Computed values

[PBE] B2C2Gd [P4/mbm]: volumetric mass density = 6.387 g/cc, average distance from each atom to its closest neighbor = 1.765 Å, a-axis lattice constant = 5.361 Å, unit-cell edge length c = 3.671 Å, Gd-site bond length averaged over the 16 nearest neighbours = 2.748 Å